gas-phase dissociative electron attachment e⁻ + TeH(NHMe) → TeH⁻ + NHMe | B2GP-PLYP-D3(BJ)//ωB97X-D3(BJ) (remark: not checked against measurements) | thermochemical threshold energy at 0 K: -0.08 eV
P in place of one Si atom 0.6 Å below the Si-terminated hexagonal MoSi2(10-11) surface | BEEF-vdW on rescaled rev-vdW-DF2 geometries (remark: the same calculation in rev-vdW-DF2 missed its lab check on pure metals) | substitution energy (P taken from gaseous PH3 minus 3/2 H2, Si returned to solid Si): -0.56 eV | segregation energy (from the like site 4.5 Å deep, negative if this site is favored): -0.70 eV
reaction FeI2(CO)4(g) + e⁻ → FeI2(CO)3⁻(g) + CO(g) | ωB97M-V//ωB97X-D3(BJ) (remark: not checked against measurements) | thermochemical threshold energy at 0 K: -2.11 eV
neon–krypton neutral-atom pair in isolation, lowest potential curve found, separated-atom asymptote set to zero | scalar-relativistic r2SCAN (remark: this method missed its lab check on noble gases' repulsion below 80 eV) | interaction energy (2.8 Å apart): 0.075 eV | interaction energy (3 Å apart): 0.023 eV
polar orthorhombic (Pca21) HfO2 with Sc on 6.25% of the cation sites and compensating vacancies on 1.56% of the O sites, (111) film at -2% biaxial strain, one quasi-random Hf30Sc2O63 cell | HSE06 on r2SCAN+rVV10 geometries (remark: not checked against measurements) | calculated band gap (counting any defect levels): 5.00 eV
gas-phase formation of Al(C2H5)(CH3)2 and Zn(C2H5)Cl from Al(CH3)2Cl and Zn(C2H5)2 via ligand exchange | collision-limit rate theory on PW6B95-D3(BJ)//ωB97X-D3(BJ) (remark: not checked against measurements; no saddle was found, and the real rate may be far lower) | log10 of an upper bound on the rate constant in cm³ molecule⁻¹ s⁻¹ (100 °C, high-pressure limit): -11.0 | log10 of an upper bound on the rate constant in cm³ molecule⁻¹ s⁻¹ (200 °C, high-pressure limit): -10.7 | log10 of an upper bound on the rate constant in cm³ molecule⁻¹ s⁻¹ (300 °C, high-pressure limit): -10.4 | log10 of an upper bound on the rate constant in cm³ molecule⁻¹ s⁻¹ (400 °C, high-pressure limit): -10.3
near-interfacial V_O in an amorphous Hf0.5Zr0.5O2/SiO2 bilayer, both layers amorphous, at a depth of 3.1 Å in amorphous SiO2 from interface 1, 2-fold coordinated by Si | DFT (r2SCAN) (remark: one site in one model; a nearby site is lower; a lower state of another sort isn't counted; not converged with the cell's size; the same calculation in HSE06 missed its lab check) | effective correlation energy U (charge +1): -1.19 eV
beta-Si3N4 (space group P63/m), P on Si's site next to a vacancy of N, charge +1, spin 1/2, on the N site with 3 Si at a mean 1.74 Å, about C1 symmetry, nucleus: Si with 4 N at 1.72 to 1.75 Å, 2.91 Å from the atom with the most spin | hybrid DFT (HSE06) (remark: this charge is never the stable one) | net spin on the atom (in its Voronoi cell): 0.010 electrons | net s spin on the atom (in its PAW sphere): 0.002 electrons | net p spin on the atom (in its PAW sphere): 0.005 electrons | net d spin on the atom (in its PAW sphere): 0.002 electrons
the aqueous cleavage of the Si-N bond of Si(NHSiH3)3-NH2 (a cluster model of silicon nitride) by NH2O⁻, 3 further explicit waters, etchant at 1 mol/L, associative path | ωB97M-V/SMD//B3LYP-D4 (remark: this method missed its lab check) | electronic energy of the reactant complex relative to the separated reactants: -42.2 kJ/mol | electronic energy of the first transition state relative to the separated reactants (Si-O forms): -5.2 kJ/mol | electronic energy of the first intermediate relative to the separated reactants (adduct): -41.7 kJ/mol | electronic energy of the second transition state relative to the separated reactants (H transfer): -26.7 kJ/mol | electronic energy of the second intermediate relative to the separated reactants (adduct): -41.2 kJ/mol | electronic energy of the third transition state relative to the separated reactants (Si-O forms): -11.7 kJ/mol
dissociation of gaseous CF2Cl2⁺ into CFCl2 and F⁺ | ωB97M-V//ωB97X-D3(BJ) (remark: not checked against measurements) | dissociation energy at 0 K: 10.78 eV
Y_Mo defect in a free-standing 2H-MoSe2 monolayer | rev-vdW-DF2 (remark: such values missed their lab check) | transition level above valence band (+1/0): -0.18 eV | transition level below conduction band (+1/0): 1.68 eV | transition level relative to the vacuum level (+1/0): -5.72 eV | transition level above valence band (0/-1): 0.63 eV | transition level below conduction band (0/-1): 0.87 eV | transition level relative to the vacuum level (0/-1): -4.91 eV
the reaction WOBr2* → WOBr* + Br* on W(110) | rev-vdW-DF2 (remark: an earlier saddle may be higher) | W-Br distance in the transition state (breaking bond): 3.60 Å | magnitude of the transition state's imaginary frequency (rigid slab): 23 cm-1 | net Bader charge on the adsorbate in the transition state: -1.12 e | zero-point correction to the forward barrier: 0.00 eV
w-CoO(0001) with a bridging OH density of 5.7 × 10¹⁴ cm⁻² (Co native oxide model), reaction O-H* + Hf(NMe2)4 → O-Hf(NMe2)3* + HNMe2 (Hf(NMe2)4 = tetrakis(dimethylamido)hafnium) at a full inhibitor layer of aniline (bound by aniline + OH* → C6H6N* + H2O; 3.6 per nm²), supercell area of 1.40 nm² | optB88-vdW//r2SCAN+rVV10 (remark: not checked against measurements; a product has no bond to the surface, and might desorb; a surface atom is drawn up, over an unknown barrier; this method nearly closes the oxide's gap) | reaction energy (from the separated reactants to the adsorbed products): -1.00 eV | reaction energy (from the separated reactants to the separated products): -0.56 eV
NCCN* → 2 CN* on Rh(211) | rev-vdW-DF2 | C-C distance in the transition state (breaking bond): 1.82 Å | magnitude of the transition state's imaginary frequency (rigid slab): 481 cm-1 | net Bader charge on the adsorbate in the transition state: -1.27 e | zero-point correction to the forward barrier: -0.05 eV
Y,Ce-codoped polar orthorhombic (Pca2_1) Hf0.5Zr0.5O2 with Y on 6.25% and Ce on 3.12% of the cation sites and compensating vacancies on 1.56% of the O sites, zero stress, single Zr15Hf14Y2CeO63 SQS, lowest-energy unconstrained switching path found, 32 f.u. reversed | DFT (r2SCAN) (remark: not checked against measurements) | switching barrier: 35.1 meV per formula unit
wurtzite Al0.75Sc0.25N with Zn on 4.17% of the cation sites and Hf on 4.17% of the cation sites, stress-free, one quasi-random Al32Sc12Hf2Zn2N48 cell | DFT (LDA) (remark: the same calculation in r2SCAN+rVV10 missed its lab check) | electromechanical coupling kt²: 21.6 %
3-layer WS2 nanosheet with mirror-symmetric AbA–BcB–AbA stacking, site order bottom to top, uppercase = anion, symmetric double-gate doping, Tel = 300 K, fixed ions, ΔV = V_vac(top) − V_vac(bottom), each extrapolated to the midplane of the outermost atoms | DFT (LDA) (remark: the same calculation in r2SCAN+rVV10 missed its lab check) | electrostatic potential step with 3×10¹³ electrons per cm²: 0.0 mV
amorphous InGaZnO4 (a-InGaZnO4), In atom (with a share of the trapped electrons; neighbours O at 2.14, 2.19, 2.25, 2.32 and 2.40 Å; nearest metal Zn at 2.73 Å; 2.82 Å from the defect) at interstitial H (charge -1; as a hydroxyl; nearest metals Zn at 2.4 Å, Zn at 2.6 Å, In at 2.8 Å, In at 2.8 Å and In at 2.9 Å) | HSE06 on r2SCAN geometries (remark: such values missed their lab check, which had only other elements; a learned potential made the glass; it may ionize in a larger cell; metals trap two of the electrons, and in HSE06 such forms are almost never as stable as charge +1) | quadrupole coupling C_Q of ¹¹⁵In: 277 MHz | field-gradient asymmetry η: 0.89
gas-phase dissociation InMe3(NHMe2) → InMe3 + HNMe2 | B2GP-PLYP-D3(BJ)//ωB97X-D3(BJ) (remark: not checked against measurements) | bond dissociation energy at 0 K: 0.84 eV
amorphous Ga-Zn oxide (Ga:Zn = 2:1), Zn atom (bonded to 4 O; 3.86 Å from the defect) at interstitial H (charge -1; as H on metal; nearest metals Ga at 1.6 Å, Ga at 2.1 Å, Ga at 2.9 Å, Zn at 3.1 Å and Zn at 3.2 Å) | HSE06 on r2SCAN geometries (remark: such values missed their lab check; a learned potential made the glass; usually not the lowest form at this charge; includes a lasting rearrangement of the glass) | quadrupole coupling C_Q of ⁶⁷Zn: -32.4 MHz
CH3N(ads) → CH2N(ads) + H(ads) on NiSi(111) with mixed Ni/Si termination | optB88-vdW//rev-vdW-DF2 (remark: not checked against measurements) | reaction energy (each species adsorbed separately): -0.18 eV
electron-induced dipolar dissociation of gaseous TaCl2Br2 into Cl⁻ and TaClBr2⁺ | PBE0-D3(BJ)//ωB97X-D3(BJ) (remark: not checked against measurements) | thermochemical threshold energy at 0 K: 8.26 eV
gas-phase reaction Sn(NEt2)4 + H2S → Sn(NEt2)3(SH) + HNEt2 | transition-state theory on ωB97M(2)//PBE0-D3(BJ) (remark: not checked against measurements; the reactants first form a complex; the barrier from the reactants' complex may be much higher) | log10 of the rate per molecule in s⁻¹ under 100 Pa of the co-reactant (200 °C): 1.6 | log10 of the rate per molecule in s⁻¹ under 100 Pa of the co-reactant (300 °C): 1.7 | log10 of the rate per molecule in s⁻¹ under 100 Pa of the co-reactant (400 °C): 1.8
ligand substitution [Y(H2O)8]³⁺ + C2H3O2⁻ → [Y(C2H3O2)(H2O)6]²⁺ + 2 H2O in water, ligand, in any protonation state: acetate | ωB97M-V/SMD//B3LYP-D4 with 12 explicit outer waters plus a DLPNO-CCSD(T) correction found without them (remark: the same calculation in ωB97M-V/SMD missed its lab check; the method's mean absolute error on like measurements is 2.3 log units) | log10 of the binding constant at 25 °C: 5.5